{"formula": "*IrH(PF3)4 → *Ir(PF3)4 + *H on Ir(111) predosed with nitrogen to 3.7 atoms nm⁻²", "case": "A = 1.61 nm²", "xc": "rev-vdW-DF2", "remark": "the barrier may be too low, as DFT didn't follow the whole path", "Ir-H distance in the transition state (breaking bond) [Å]": 2.32, "magnitude of the transition state's imaginary frequency (rigid slab) [cm-1]": 497, "net Bader charge on the adsorbate in the transition state [e]": 0.03, "zero-point correction to the forward barrier [eV]": -0.06}